First-principles data

r2SCAN run on Hf4YS8 (space group #166) finished: density of states at the Fermi level with spin-orbit coupling = 0.29 per eV per atom, E_coh with spin-orbit coupling = 5.87 eV per atom
r2SCAN run on IrIn2O6 (space group #58) finished: average spin moment per Ir atom including induced moments = 2.7 μ_B
r2SCAN run on Rh2ScSb2 (space group #59) finished: V_zz(Sc) = -0.05 ×10²¹ V/m², Sc quadrupolar asymmetry parameter η_Q = 0.94, magnitude of C_Q(Sc) = 0.240 MHz, maximum scandium nuclear quadrupole resonance (NQR) frequency = 0.047 MHz
r2SCAN run on Co4Ba3Ge4 (space group #217) finished: net magnetization = 0.17 μ_B/atom
r2SCAN+rVV10 run on CdTl2Br3F (space group #71) finished: per-atom electron population of the occupied Tl(6s) states = 2.0, Tl 6s-band center vs. VBM (occupied states) = -3.54 eV, per-atom electron population of the occupied Tl(6p) states = 0.6, Tl 6p-band center vs. VBM (occupied states) = -2.17 eV, per-atom electron population of the occupied Cd(4d) states = 10, Cd 4d-band center vs. VBM (occupied states) = -7.18 eV
r2SCAN+rVV10 run on C12H17ClN2OS (space group P-1) finished: bulk modulus B = 12 GPa
r2SCAN+rVV10 run on Ag2CePbBr8 (space group #2) finished: average volume of silver atoms by Bader partitioning = 23.0 Å³, average volume of lead atoms by Bader partitioning = 25.4 Å³, average volume of cerium atoms by Bader partitioning = 18.9 Å³, average volume of bromine atoms by Bader partitioning = 36.0 Å³
HSE06 run on ZnCdMg2O4 (space group #121) finished: calculated band gap = 2.99 eV